First-principles data

| formula | symmetry | case | method | remark | result |
|---|---|---|---|---|---|
| In₄AsP₃ | P4̄3m, #215 | B at the P position, an ordered alloy | HSE06 | - | maximum stable charge state 0.00 e; lowest thermodynamically stable charge state -2 e |
| 2H-MoSe2 | P63/mmc | Al on Mo's site | HSE06 | not checked against measurements | maximum stable charge state 0.00 e; lowest thermodynamically stable charge state -2 e |
| alpha-GeTe | R3m | Cr on Ge's site | HSE06 | this method missed its lab check | maximum stable charge state 0.00 e; lowest thermodynamically stable charge state -1 e |
| wurtzite aluminum nitride | - | Sr at the Al position | r2SCAN with HSE06 band edges | a further charge may be stable; this method missed its lab check | maximum stable charge state 0.00 e; lowest thermodynamically stable charge state -1 e |
| 3C-silicon carbide | F4̄3m, #216 | Ti at the C position | HSE06 | a charge may not be stable; this method missed its lab check | maximum stable charge state 3 e |
| indium gallium zinc oxide | R3m, #160 | Ti at the Ga position | HSE06 | a further charge may be stable; this method missed its lab check | maximum stable charge state 1 e; lowest thermodynamically stable charge state 0.00 e |
| diamond (carbon) | - | substitutional Ce atom | DD-RSH-CAM | not checked against measurements | maximum stable charge state 2 e; lowest thermodynamically stable charge state -1 e |
| Ge₄Se₃S | P1̄, #2 | Cl at an interstitial site, an ordered alloy | r2SCAN+rVV10 with HSE06 band edges | a lower state may be missing | maximum stable charge state 1 e; lowest thermodynamically stable charge state -1 e |
| ferroelectric lithium tantalate | R3c, #161 | Sn at the Li position | r2SCAN with HSE06 band edges | a further charge may be stable | maximum stable charge state 3 e; lowest thermodynamically stable charge state 1 e |
| tetragonal PTO | - | Zr at the Pb position | DD-RSH-CAM | a further charge may be stable | maximum stable charge state 2 e; lowest thermodynamically stable charge state 0.00 e |
| 1T-HfS2 | P-3m1 | Al on Hf's site | HSE06 | a lower state may be missing; a further charge may be stable; not checked against measurements | maximum stable charge state 1 e; lowest thermodynamically stable charge state -1 e |
| polar orthorhombic hafnia | Pca2₁, #29 | Cu at the Hf position | DD-RSH-CAM | the carriers may be the host's own; a charge may not be stable; a further charge may be stable; this method missed its lab check | maximum stable charge state 4 e |
| rhombohedral Sb2Te3 | R-3m | Na on Sb's site | DD-RSH-CAM | a further charge may be stable; this method missed its lab check | maximum stable charge state 0.00 e; lowest thermodynamically stable charge state -2 e |
| A-type lanthana | - | N at an interstitial site | r2SCAN with HSE06 band edges | a lower state may be missing; a further charge may be stable | maximum stable charge state 3 e |
| rutile stannic oxide | - | Ca at the Sn position | DD-RSH-CAM | the carriers may be the host's own; a charge may not be stable | maximum stable charge state 1 e |
| 2H-tungsten diselenide | P6₃/mmc, #194 | Rh at the W position | DD-RSH-CAM | - | maximum stable charge state 1 e |